DFT results

one C atom replacing Si in the vicinity of the SiO$_{2}$/4H-SiC(1-100) interface (4H-SiC, 0.3 Å in from interface 2, bonding 3 C + 1 O) was studied in DFT-r2SCAN (remark: one site in one model; one charge is only metastable; the same calculation in HSE06 missed its lab check), where its trap energy E$_{T}$ − E$_{V}$ for the +1/0 transition, with E$_{V}$ of 4H-SiC equals -0.07 eV, its trap energy E$_{T}$ − E$_{V}$ for the 0/-1 transition, with E$_{V}$ of 4H-SiC equals 2.96 eV, its trap energy E$_{T}$ − E$_{V}$ for the 0/-2 transition, with E$_{V}$ of 4H-SiC equals 3.05 eV and its trap energy E$_{T}$ − E$_{V}$ for the -1/-2 transition, with E$_{V}$ of 4H-SiC equals 3.13 eV. V_Si near the Al$_{2}$O$_{3}$/4H-SiC(0001) interface (within the 4H-SiC layer, 1.4 Å from its C-polar (000-1) face adjoining Al$_{2}$O$_{3}$ at interface 2, site bonded to 4 C) was studied in DFT-r2SCAN (remark: one site in one model; a metastable level in HSE06; the defect moves or rebonds away from this site; the same calculation in HSE06 missed its lab check), where its trap energy E$_{T}$ − E$_{V}$ for the +1/0 transition, with E$_{V}$ of 4H-SiC equals 2.23 eV.